DFT results

crystal	symmetry	functional	result
Mn<sub>2</sub>Pd<sub>2</sub>PtAu<sub>2</sub>	C2/m, monoclinic	r²SCAN with spin–orbit coupling	Pt orbital moment for magnetization along the b axis 0.019 μB
MgNiRh<sub>4</sub>In<sub>2</sub>	P4/mmm, tetragonal	r²SCAN with spin–orbit coupling	m<sub>L</sub>(Rh) with spins along the c direction 0.020 μB; Ni orbital magnetic moment (spin quantization axis along [110]) 0.100 μB; Rh orbital magnetic moment (spin quantization axis along [110]) 0.018 μB
YCrIrO<sub>6</sub>	P-31c, trigonal	r²SCAN with spin–orbit coupling	m<sub>L</sub>(Ir) with spins along the c direction 0.023 μB; m<sub>L</sub>(O) with spins along the c direction 0.014 μB; Ir orbital magnetic moment (spin quantization axis along [1 −1 0]) 0.042 μB; O orbital magnetic moment (spin quantization axis along [1 −1 0]) 0.013 μB
TiFeNiIr	Pmmm, orthorhombic	r²SCAN with spin–orbit coupling	orbital contribution to the Ti magnetic moment with spins oriented along the a axis -0.013 μB; orbital contribution to the Ni magnetic moment with spins oriented along the a axis 0.004 μB; orbital contribution to the Ir magnetic moment with spins oriented along the a axis 0.043 μB; Ti orbital moment for magnetization along the b axis -0.010 μB
Nb3Mn2Ga3	Immm	r²SCAN with spin–orbit coupling	Mn orbital moment for magnetization along the b axis 0.013 μB; orbital contribution to the Mn magnetic moment with spins oriented along the a axis 0.010 μB
MnCo<sub>3</sub>Ga<sub>2</sub>	Cmmm, orthorhombic	r²SCAN with spin–orbit coupling	orbital contribution to the Mn magnetic moment with spins oriented along the a axis 0.016 μB; m<sub>L</sub>(Mn) with spins along the c direction 0.016 μB
CrPt<sub>2</sub>Sn<sub>4</sub>	R-3m, rhombohedral	r²SCAN with spin–orbit coupling	m<sub>L</sub>(Pt) with spins along the c direction 0.007 μB; orbital contribution to the Cr magnetic moment with spins oriented along the a axis -0.004 μB; orbital contribution to the Pt magnetic moment with spins oriented along the a axis 0.003 μB
MnAt<sub>2</sub>	P-3m1, trigonal	r²SCAN with spin–orbit coupling	orbital moment of Mn with magnetisation in the [0.50 1 −0.06] direction 0.072 μB; orbital moment of At with magnetisation in the [0.50 1 −0.06] direction 0.003 μB; orbital contribution to the Mn magnetic moment with spins oriented along the a axis 0.070 μB; orbital contribution to the At magnetic moment with spins oriented along the a axis 0.005 μB